Calculated properties

DD-PBE0 on HSE06 geometries run on monoclinic HfO2, tin incorporated on the hafnium sublattice complexed with tin incorporated on the hafnium sublattice, charge +1, spin 1/2, about C1 symmetry, nucleus: O with 3 Hf at 2.03 to 2.16 Å, 2.83 Å from the atom with the most spin finished: Fermi contact hyperfine coupling a_iso of ¹⁷O = -6.11 MHz, uniaxial hyperfine constant b of the oxygen-17 nucleus (A∥ = a + 2b) = -8.14 MHz, ¹⁷O quadrupole coupling constant = -1.18 MHz, site spin magnetisation (Voronoi-cell integration) = 0.046 electrons
rev-vdW-DF2 run on reaction SiH3SiH2SiH2* → SiH3SiH2* + SiH2* on Mo/Si-terminated tetragonal MoSi2(110) (remark: this method missed its lab check; a bond is so stretched that an adsorbate may be little more than its pieces) finished: barrier height from the adsorbed reactant to the transition state = 0.45 eV
DD-PBE0 + transition-state theory with r2SCAN prefactors run on V_O defect in amorphous InGaZnO4, 168-atom supercell, sample 8 (remark: a learned potential made the glass; not checked against measurements; corrected for the glass's own relaxation; a lower path may be missing) finished: log D0 (base 10, D0 in cm²/s) from the Arrhenius relation D = D0 exp(-Ea/kT), q = +2, 100 to 400 °C = -1.7
G0W0@ωB97X-D3(BJ)//ωB97X-D3(BJ) run on gaseous Hf(OMe)4(AsH3), name: (arsine)tetramethoxohafnium (remark: not checked against measurements) finished: binding energy of the occupied level numbered 1 from the HOMO, degenerate sets counted once = 9.5 eV, binding energy of the occupied level numbered 2 from the HOMO, degenerate sets counted once = 9.8 eV, binding energy of the occupied level numbered 3 from the HOMO, degenerate sets counted once = 10.4 eV, binding energy of the occupied level numbered 4 from the HOMO, degenerate sets counted once = 10.9 eV, binding energy of the occupied level numbered 5 from the HOMO, degenerate sets counted once = 11.3 eV, binding energy of the occupied level numbered 6 from the HOMO, degenerate sets counted once = 13.4 eV
DD-PBE0 on HSE06 geometries run on β-Si3N4 (space group P63/m), silver incorporated on the silicon sublattice, charge +1, spin 2, about Cs symmetry, nucleus: Si with 4 N at 1.71 to 1.76 Å, 1.76 Å from the atom with the most spin, the higher in axial coupling's size of 2 such (remark: the ground state is unsure) finished: site spin magnetisation (Voronoi-cell integration) = 0.006 electrons
PBEsol on HSE06 geometries run on monoclinic ZrO2 (space group P21/c), iridium incorporated on the zirconium sublattice, charge -2, spin 1/2, about C1 symmetry, nucleus: Zr with 7 O at 2.05 to 2.22 Å, 3.58 Å from the atom with the most spin (remark: hardly checked against measurements for such a metal; this charge is never the stable one; the isotropic part lacks core polarization) finished: axial hyperfine parameter b of ⁹¹Zr (defined by A∥ = a + 2b) = -1.25 MHz
r2SCAN+rVV10 run on alpha-cristobalite SiO2 (101) surface carrying 4.9 × 10¹⁴ single silanols/cm², gain peak (mostly the O-H stretch of OH bonded to Si) in the infrared difference spectrum (after less before, reacting groups only, field normal to the surface, 20 cm-1 line width) of the step O-HfCl3* + H → O-HfCl2* + HCl (earlier: HfCl4 binds at O-H and loses Cl as HCl), simulation cell of 1.6 nm² (remark: such values missed their lab check in r2SCAN+rVV10; the product may have lower forms) finished: harmonic frequency = 3821 1/cm
r2SCAN run on amorphous indium-gallium oxide (1:5 In:Ga), In atom (bonded to 5 O; 3.61 Å from the defect) at an O vacancy holding one H (charge -1; as H on metal; the missing O was bonded to 1 In and 2 Ga; nearest metals Ga at 1.7 Å, In at 1.8 Å, Ga at 2.2 Å, Ga at 3.2 Å and Ga at 3.3 Å) (remark: such values missed their lab check, which had only other elements; a learned potential made the glass; metals trap two of the electrons, and in HSE06 such forms are almost never as stable as charge +1) finished: ¹¹⁵In NMR quadrupolar coupling parameter C_Q = 116 MHz, quadrupolar asymmetry = 0.88
ωB97M-V/SMD//B3LYP-D4 run on the aqueous cleavage of the Ge-O bond of GeH3-OH by F⁻, 3 further explicit waters, etchant at 1 mol/L, associative path (remark: this method missed its lab check; no saddle was found, so a constrained structure stands in for it; in ωB97M-V/SMD it lies below a neighboring minimum, so is no barrier from that side; a structure keeps a stray imaginary mode) finished: Gibbs energy of the Ge–O cleavage/H-transfer transition state TS2 at 25 °C relative to the reactants at infinite separation = 82.7 kJ/mol
PBE0-D3(BJ) run on gaseous cyclo[C(CHCHO)CHCHCHCH] finished: C-O bond distance = 1.21 Å, shortest C-H distance = 1.080 Å, largest C-H bond distance = 1.11 Å, shortest C-C interatomic distance = 1.340 Å, r_max(C–C) = 1.47 Å
B3LYP-D4/C-PCM run on breaking of the Ti–O bond in the TiO2 model compound Ti(OH)3-OTi(OH)3 by ethanoic acid under aqueous conditions, 3 additional explicit water molecules, 1 M etchant, pathway in which the metal first binds the incoming group (remark: this method missed its lab check; rough, as its top isn't a saddle; B3LYP-D4 and ωB97M-V disagree, so the saddle may be misplaced; the metal has fewer neighbors than in many solids, so may react far more easily than its film; the metal may hold too few waters; ωB97M-V's barriers on metals are below measured ones; forms with a further bridge, which can be much lower, were left out) finished: Gibbs free energy increase at 25 °C between the two points that define the ωB97M-V barrier = 11.1 kJ/mol
r2SCAN ΔSCF on r2SCAN+rVV10 geometries run on bare Pt(111) slab, C atom (in C6H18N3Ti; bonded to 3 H and N; one of 6 alike) of the adsorbed product of the step Ti(NMe2)4 → Ti(NMe2)3* + NMe2*, surface coverage 0.94 nm⁻² (remark: its lab check passed, but had no case like this; the program warned about the relaxation's electronic state; the product may have lower forms) finished: EB(C 1s) (EF = 0, calibrated to one experimental line) = 285.24 eV
PBEsol run on t-phase Hf0.5Zr0.5O2 (space group P42/nmc) with 6.25 cation% Sr and 12.5 cation% Nb, zero stress, one Hf13Zr13Nb4Sr2O64 special quasirandom structure (SQS) (remark: the same calculation in r2SCAN+rVV10 missed its lab check; the tetragonal cell is distorted, and is tetragonal only on average) finished: average clamped static dielectric constant = 35.2, lowest principal clamped static permittivity ε^S = 20.2, middle principal static relative permittivity at fixed strain = 38.2, highest principal component of the static clamped-strain permittivity = 47.3
LAK with a full core hole on r2SCAN geometries run on amorphous gallium-zinc oxide (5:1 Ga:Zn), O atom (neighbours Ga at 1.88 Å (which has 5 O), Zn at 1.91 Å (4 O), Ga at 2.01 Å (5 O)), defect-free, melt-quenched sample 3, broadened by 1 eV, energy scale aligned to the experimental peak of ZnO (remark: not checked against measurements; a learned potential made the glass) finished: O K-edge absorption cross section at the 1st of 2 peaks = 0.84 Mb, σ_peak (O K-edge, 2nd of 2 peaks) = 0.91 Mb
RPBE at r2SCAN's lattice run on BN (space group F-43m), carbon incorporated on the boron sublattice complexed with beryllium incorporated on the boron sublattice, charge state 0, Cs symmetry finished: mean separation of the defect's carbon atom from 4 neighbouring nitrogen atoms = 1.504 Å, mean separation of the defect's beryllium atom from 4 neighbouring nitrogen atoms = 1.649 Å
ωB97M-V/C-PCM//B3LYP-D4 run on H3PO4-induced splitting of TaO(OH)2-OTaO(OH)2 (Ta2O5 model cluster) at its Ta–O bond under aqueous conditions, pathway other than the lowest located, new ligand first coordinates at the metal center, 6 additional waters treated explicitly, 1 molar etchant (remark: this method missed its lab check; the metal has fewer neighbors than in many solids, so may react far more easily than its film; the metal may hold too few waters; ωB97M-V's barriers on metals are below measured ones; forms with a further bridge, which can be much lower, were left out) finished: ΔG‡(25 °C, largest rise from reactants or any earlier minimum) = 77.5 kJ/mol
optB88-vdW on rev-vdW-DF2 geometries run on bare Ir(111), ordered monolayer of C6H6O (R-OH → RO* + ½ H2, R = phenyl), 3.93 molecules per nm², 2 per cell (remark: not checked against measurements; noisy by about 0.05 eV) finished: bare-substrate work function = 5.78 eV
r2SCAN+rVV10//rev-vdW-DF2 run on TaF5 adsorbed on F-precovered (15.1 nm⁻²) Al-terminated Al3Ta(110), A = 1.4 nm² (remark: the same calculation in rev-vdW-DF2 missed its lab check on clean surfaces; the surface itself rearranges; the layer rearranges into a lower form than its reference; an adsorbed state may be short-lived; the layer has a lower arrangement that the search missed; the search may have missed a lower arrangement of the layer; may include a further rebuilding of the surface; it binds differently on the clean surface) finished: change in E_ads with respect to the pristine surface (positive = less strongly bound) = 2.20 eV
r2SCAN run on Mo3Si (space group Pm-3n), tin diffusing by the vacancy mechanism, substitutional on the Mo site, paired with V_Mo finished: q_Bader(Sn) at the transition state = 0.06 e, local magnetic moment on Sn in the transition state = 0 μB, V_rel (saddle point) = 5.0 Å³, shortest Sn-Mo interatomic distance at the saddle point = 2.63 Å, shortest Sn-Si interatomic distance at the saddle point = 2.72 Å
PBEsol on HSE06 geometries run on wurtzite GaN (space group P63mc), Be on Ga's site, charge 0, spin 1/2, about C3v symmetry, nucleus: Ga with 4 N at 1.93 to 1.95 Å, 1.94 Å from the atom with the most spin, mean of 3 alike finished: ⁶⁹Ga nuclear quadrupole coupling eQV_zz/h = 12.2 MHz, site spin magnetisation (Voronoi-cell integration) = -0.001 electrons
r2SCAN run on 4H-SiC, phosphorus incorporated on the carbon sublattice complexed with beryllium incorporated on the silicon sublattice, 4H polytype, charge +1, on the Si site with 4 C at 1.89 to 1.90 Å and the C site with 4 Si at 1.89 Å, atom: Si with 3 C at 1.85 to 1.88 Å and 1 P at 2.19 Å, 2.2 Å from the defect (remark: the ground state's spin is unsure) finished: ground-state Bader charge of Si = 2.64 e, Δq_Bader(Si) relative to the pristine bulk = -0.09 e
HSE06 run on rock salt MgO, titanium incorporated on the magnesium sublattice complexed with boron incorporated on the magnesium sublattice, charge +1, spin 1, about C1 symmetry, nucleus: O with 5 Mg at 2.09 to 2.13 Å and 1 Ti at 2.13 Å, 2.13 Å from the atom with the most spin finished: principal component of A(¹⁷O) with the smallest absolute value = 2.56 MHz, ¹⁷O HFC principal value Aii (second largest in magnitude) = 3.17 MHz, oxygen-17 hyperfine interaction tensor eigenvalue farthest from zero = -3.87 MHz, core-polarisation term of the isotropic ¹⁷O HFCC = 0.80 MHz
TASK run on interstitial H near the Si(110)/SiO2 interface, distance to interface 1 = 1.3 Å, in a-SiO2, CN(Si) = 2 at q = +1, CN(Si) = 1 at q = -1 (remark: one site in one model; its rebonding leaves an atom further out short of a bond; its depth differs with its charge; the same calculation in HSE06 missed its lab check) finished: U_eff = E(q+1) + E(q−1) − 2E(q) at q = 0 = -0.15 eV
PBEsol with a finer k-mesh on r2SCAN+rVV10 geometries run on Ag(111)/w-ZnO(0001)/Ag(111) capacitor in short circuit, monodomain ferroelectric 8 cation layers thick, fcc Ag constrained to its in-plane lattice, abrupt interfaces (remark: the same calculation in r2SCAN+rVV10 missed its lab check; sensitive to the k-mesh; a band edge is near the Fermi level in r2SCAN+rVV10, so carriers may spill into the film; includes any change in the interface's bonding) finished: Φn(P away from electrode) − Φn(P toward electrode) = 0.26 eV
PBE0-D3(BJ)//ωB97X-D3(BJ) run on the reactant complex of the gas-phase ligand exchange WH3F3 + BH3 → WH4F2 + BH2F, singlet (remark: not checked against measurements) finished: H − H(separated reactants) at 298 K = -111.7 kJ/mol
harmonic transition-state theory on r2SCAN+rVV10//rev-vdW-DF2 run on H transfer from HCOOH* to hfac* to form Hhfac* and HCOO* on the Rh(100) surface, Hhfac: hexafluoroacetylacetone (enol), hfac: hexafluoroacetylacetonate (remark: the same calculation in rev-vdW-DF2 missed its lab check on barriers) finished: log10 of the reverse rate constant in s⁻¹ at 300 °C, per site at unit coverages = 7.7
PBEsol run on Ca-site co-substituted CaTiO3 perovskite (1 La + 1 Na, 8-f.u. cell), most favorable arrangement found, cell and ions relaxed, space group Pm, pseudo-cubic axes with a ≤ b ≤ c, monodomain fixed-strain response at 0 K (remark: the same calculation in r2SCAN+rVV10 missed its lab check; the perovskite cell's tilts and polarity may come from its cation order; the cell is polar, so this may be a frozen ferroelectric's response; r2SCAN+rVV10 overestimates undoped CaTiO3's permittivity) finished: a-axis relative permittivity between −1 and +1 MV/cm = 168, field-induced polarization along a at 1 MV/cm = 14.77 μC/cm2, energy stored per unit volume at 1 MV/cm in the a direction = 5.69 J/cm³
HISS run on cassiterite (SnO2), missing tin atom, total magnetic moment 1 μB for q = -1 and 2 μB for q = -2, metastable configuration at q = -1 (remark: may be a broken-symmetry spin state; one charge is never the lowest (negative U); such values missed their lab check) finished: E(q = -1, Req of q = -2) − E(q = -1, Req of q = -1) = 1.35 eV, S (q = -1, from the q = -2 geometry) = 38, effective phonon frequency ħΩ for charge state -1 in the -1/-2 configuration coordinate diagram = 31 meV, E(q = -2, Req of q = -1) − E(q = -2, Req of q = -2) = 1.42 eV, S (q = -2, from the q = -1 geometry) = 35, effective phonon frequency ħΩ for charge state -2 in the -1/-2 configuration coordinate diagram = 37 meV
r2SCAN+rVV10 run on bare Ta(110) slab, surface Ta atom (bonded to 10 Ta, and to 2 C and 2 O of the adsorbate; level with the adsorbate-free surface's top heavy atom) beside the adsorbed product of the step Ru(dmbd)(CO)3 → Ru(dmbd)(CO)2* + CO* (dmbd = 2,3-dimethylbutadiene), surface coverage 0.81 nm⁻² (remark: the product may have lower forms) finished: d_min(Ta_surf–C_ads) = 2.20 Å, maximum bond length r_max(Ta–C_ads) = 2.21 Å
RPBE//rev-vdW-DF2 run on formation of Al(CH3CH(CH2)CH3)(Cp)* and CH3CH(CH2)CH3* from Al(CH3CH(CH2)CH3)2(Cp)* on RhAl(110) terminated by both Al and Rh atoms (remark: an adsorbate's ring lies on the surface, and has nearly left its metal) finished: barrier height from the adsorbed reactant to the transition state = 0.34 eV
LAK with a full core hole on r2SCAN geometries run on amorphous mixed oxide of indium, gallium and zinc in the atomic proportions 3:2:1, O atom (neighbours Ga at 1.88 Å (which has 4 O), Ga at 2.01 Å (5 O), In at 2.13 Å (5 O), In at 2.45 Å (5 O); 3.39 Å from the defect) at an O vacancy (charge 0; the missing O was bonded to 1 In, 1 Ga and 2 Zn; nearest metals In at 1.7 Å, Zn at 1.9 Å, Zn at 2.2 Å, Ga at 2.6 Å and In at 3.6 Å), convolved with a 1 eV broadening function, energies calibrated on the observed peak of ZnO (remark: such values missed their lab check; a learned potential made the glass; includes a lasting rearrangement of the glass) finished: E_onset (O K-edge, σ = 0.25 Mb) = 532.45 eV, intensity-weighted mean energy of the O K-edge absorption (528–548 eV) = 538.39 eV, X-ray absorption peak energy Ep (O K edge, 1st of 3 peaks) = 534.1 eV, energy position of oxygen K-edge XANES peak 2 of 3 = 537.7 eV, O K-edge XANES peak position (peak 3 of 3) = 546.8 eV
r2SCAN+rVV10 with PBEsol's Born charges and ε∞ run on rock-salt SrO supercell with 4 of its 16 Sr atoms replaced by Mg, constant-strain, single-domain values at 0 K for one stress-free quasirandom P1 structure, pseudocubic axes ordered a ≤ b ≤ c (remark: this method missed its lab check) finished: average static permittivity ⟨εs⟩ = 19.4, static relative permittivity along the a axis = 23.5, static dielectric tensor component εbb = 16.6, static relative permittivity along the c axis = 18.1